DFT results

amorphous indium zinc oxide with an atomic In:Zn ratio of 1:2, In atom (bonded to 5 O; 3.99 Å from the defect) at an O vacancy with two H 4.1 and 4.2 Å away (charge 0; as two H on metals; the missing O was bonded to 4 In; the metals nearest to the vacant site are In at 2.3 Å, In at 2.6 Å, In at 2.6 Å, In at 2.8 Å and Zn at 3.0 Å) by LAK on r2SCAN geometries (remark: such values missed their lab check, which had only other elements; a learned potential made the glass) => ¹¹⁵In NQCC (C_Q) 225 MHz
amorphous mixed oxide of indium, gallium and zinc in the atomic proportions 10:1:1, In atom (bonded to 6 O; 3.51 Å from the defect) at an O vacancy holding two H (charge 0; as two H on metals; the missing O was bonded to 2 Ga and 1 Zn; nearest metals Ga at 1.6 Å, Ga at 2.1 Å, Zn at 2.1 Å, Ga at 3.2 Å and In at 3.5 Å) by r2SCAN (remark: such values missed their lab check, which had only other elements; a learned potential made the glass; includes a lasting rearrangement of the glass) => ¹¹⁵In NQCC (C_Q) 211 MHz, quadrupolar asymmetry parameter ηQ 0.63
amorphous indium gallium oxide with an atomic In:Ga ratio of 1:5, In atom (bonded to 5 O; 3.95 Å from the defect) at interstitial H (charge +1; as a hydroxyl; nearest metals Ga at 2.3 Å, Ga at 2.5 Å, In at 2.5 Å, Ga at 2.6 Å and Ga at 3.0 Å) by HSE06 on r2SCAN geometries (remark: such values missed their lab check, which had only other elements; a learned potential made the glass) => ¹¹⁵In NQCC (C_Q) 307 MHz
amorphous indium gallium oxide with an atomic In:Ga ratio of 1:2, In atom (bonded to 5 O at 2.06 to 2.29 Å), pristine structure from quench run 5 by r2SCAN (remark: such values missed their lab check, which had only other elements; a learned potential made the glass) => ¹¹⁵In NQCC (C_Q) -255 MHz, quadrupolar asymmetry parameter ηQ 0.37